Calculated properties

Formula & System & Functional & Remark & O 1s BE (vs. E$_{vac}$ of the adsorbate-free surface, one-point calibration to experiment) [eV] & E$_{B}$(O 1s) − E$_{B}$(substrate O 1s) [eV] \\
\hline
hydroxylated (001) surface of monoclinic HfO$_{2}$ with 7.6 bridging OH groups per nm² & surface O atom (bonded to 2 Hf, and to Hf of the adsorbate; 0.8 Å below the adsorbate-free surface's top heavy atom; one of 2 alike) beside the adsorbed product of the step O-HfCl3* + H2O → O-HfCl2(OH)* + HCl (earlier: HfCl4 binds at O-H and loses Cl as HCl), adsorbed at an areal density of 0.95/nm² & PBEsol ΔSCF on r2SCAN+rVV10 geometries & its lab check passed, but had no case like this; the product may have lower forms & 535.20 & -0.20 \\